compound & symmetry & case & functional & remark & N(E) within ~0.2 eV of E_F [states/eV per atom] \\
\hline
Hf2S3Te & P3m1 & - & DFT-PBEsol & - & 0.228 \\
TiPtS2Se2 & P-3m1 & at 4.5 GPa & GFN1-xTB (tight binding) & doubtful: it relaxed to a cell whose proportions differ from the given one's by over 8% & 1.164 \\